- lone iron (Fe) atom on free-standing monolayer h-BN with a six-atom vacancy cluster forming one ring, at its adsorption site: r²SCAN+rVV10 (remark: this method missed its lab check) distance from the sheet's mid-plane 0.00 angstrom
- single Pd atom on unsupported 1H-phase TaS$_2$ monolayer with one Ta atom removed, at its adsorption site: rev-vdW-DF2 (remark: the same calculation in r2SCAN+rVV10 missed its lab check) distance from the sheet's mid-plane 1.55 angstrom
- one V atom on a free-standing trigonal-prismatic (1H) MoS$_2$ monolayer lacking one S atom in the upper face and the S atom directly beneath it, at its adsorption site: r²SCAN+rVV10 (remark: this method missed its lab check) distance from the sheet's mid-plane 1.86 angstrom
- Ga single atom on free-standing 1L h-BN with a four-atom vacancy cluster (one N plus three neighbours) terminated by 6 H, one per rim atom, at the highest point of the minimum-energy path through the sheet: r²SCAN+rVV10 distance from the sheet's mid-plane 0.00 angstrom, net atomic charge of Ga from Bader analysis 0.07 e, Hirshfeld moment on Ga 0.62 μB, net spin moment 1 μB, nearest-neighbor Ga–H distance 2.23 angstrom, nearest-neighbor Ga–N distance 2.41 angstrom
- lone Re atom on a free-standing graphene membrane with a 21.8° tilt grain boundary consisting of pentagons and heptagons, at its adsorption site: r²SCAN+rVV10 (remark: this method missed its lab check) distance from the sheet's mid-plane 2.22 angstrom
- one Sn atom on free-standing pristine monolayer 1T-TiS2, at the transition state for passing through: r²SCAN+rVV10 distance from the sheet's mid-plane 1.08 angstrom, net atomic charge of Sn from Bader analysis 0.86 e, Hirshfeld moment on Sn 0.00 μB, net spin moment 0 μB, nearest-neighbor Sn–S distance 2.42 angstrom, nearest-neighbor Sn–Ti distance 2.60 angstrom
- one Cr atom on free-standing graphene with a trivacancy, where it lands: r²SCAN+rVV10 (remark: this method missed its lab check) distance from the sheet's mid-plane 0.00 angstrom
- one Pb atom on free-standing pristine monolayer 1H-WSe2, at the transition state for passing through: r²SCAN+rVV10 distance from the sheet's mid-plane 1.54 angstrom, net atomic charge of Pb from Bader analysis 0.70 e, Hirshfeld moment on Pb 0.00 μB, net spin moment 0 μB, nearest-neighbor Pb–Se distance 2.49 angstrom, nearest-neighbor Pb–W distance 2.79 angstrom
- one V atom on defect-free freestanding single-layer 1T-ZrS$_2$, at its adsorption site: r²SCAN+rVV10 (remark: this method missed its lab check) distance from the sheet's mid-plane 2.30 angstrom
- one Ti atom on a free-standing trigonal-prismatic (1H) MoS$_2$ monolayer lacking one S atom in the upper face and the S atom directly beneath it, at the highest point of the minimum-energy path through the sheet: r²SCAN+rVV10 distance from the sheet's mid-plane 0.47 angstrom, net atomic charge of Ti from Bader analysis 0.87 e, Hirshfeld moment on Ti 0.00 μB, net spin moment 0 μB, nearest-neighbor Ti–Mo distance 2.15 angstrom, nearest-neighbor Ti–S distance 2.50 angstrom
- Y single atom on suspended monolayer h-BN containing a four-atom vacancy cluster (N + 3 nearest neighbours), at its adsorption site: r²SCAN+rVV10 (remark: this method missed its lab check) distance from the sheet's mid-plane 0.04 angstrom
- one Co atom on free-standing monolayer 1H-MoSe2 with a vacancy of one Mo and all its six Se neighbours, where it lands: r²SCAN+rVV10 (remark: this method missed its lab check) distance from the sheet's mid-plane 0.72 angstrom